With r2SCAN ΔSCF on r2SCAN+rVV10 geometries, we obtain for a surface W atom (bonded to H and 10 W; level with the adsorbate-free surface's top heavy atom) beside intact adsorbed SiMe3(NEt2) on bare W(110) (coverage 0.88 per nm²) (remark: its lab check passed, but had no case like this) a W 4f7/2 core-level binding energy (CLBE, Fermi-level reference, aligned to one measured peak) of 31.14 eV, a ΔBE(W 4f7/2) vs. the substrate peak of -0.25 eV, an initial-state contribution to the W 4f7/2 core-level shift relative to the substrate peak of -0.08 eV and a W 4f7/2 core-level shift from the substrate line (final-state part only) of -0.17 eV.